DFT results

We ran RPBE//rev-vdW-DF2 on the H-transfer step NH3(ad) + hfac(ad) → NH2(ad) + hfacH(ad) on the (211) facet of Rh (Hhfac: hexafluoroacetylacetone (enol), hfac: hexafluoroacetylacetonate) (remark: a lower minimum lies just before the saddle) and found that its activation barrier from the separately adsorbed reactants is 1.03 eV.
We ran r2SCAN+rVV10//rev-vdW-DF2 on the reaction CH3C(C)C(C)CH2* + O* → CH2C(C)C(C)CH2* + OH* on Ru(0001) (remark: the same calculation in rev-vdW-DF2 missed its lab check) and found that its activation barrier from the separately adsorbed reactants is 1.76 eV.